{"formula": "Cs2AuInBr6", "sg": "Fm-3m, No. 225", "xc": "PBE", "remark": "doubtful", "average distance from the Au site to its 6 nearest neighbors [angstrom]": 2.818}
{"formula": "AuGaCl4", "sg": "C2/m, No. 12", "xc": "PBE+D3(BJ)", "average distance from the Au site to its 6 nearest neighbors [angstrom]": 2.769}